{"formula": "2H-WTe₂", "case": "electrons", "xc": "HSE06 + spin-orbit coupling", "Seebeck coefficient at 600 K (doping 1e+18 per cm³) [μV/K]": -672, "Seebeck coefficient at 600 K (doping 1e+19 per cm³) [μV/K]": -474, "Seebeck coefficient at 600 K (doping 1e+20 per cm³) [μV/K]": -281, "Seebeck coefficient at 600 K (doping 1e+21 per cm³) [μV/K]": -109}